{"compound": "SiO2(101) (α-cristobalite, 4.9 single silanols/nm²)", "system": "reaction O-Ti(OtBu)3* + H2O → O-Ti(OH)(OtBu)2* + tBuOH (co-reactant's ligand exchange; following O-H* + Ti(OtBu)4 → O-Ti(OtBu)3* + tBuOH; the grafted Ti is bonded to one O of the surface), slab area 1.63 nm² per cell", "method": "r2SCAN+rVV10", "saddle-point distance R(Ti···O) of the bond formed in the reaction [Å]": 2.13, "H-O distance at the transition state (a bond that the reaction forms, shorter of two) [Å]": 1.13, "H-O distance at the transition state (a bond that the reaction forms, longer of two) [Å]": 1.49, "transition-state O-H bond length, shorter of the two bonds broken [Å]": 1.03, "interatomic O-H distance at the TS for the longer of two bonds that break [Å]": 1.30, "TS bond length of the scissile Ti-O bond [Å]": 2.09}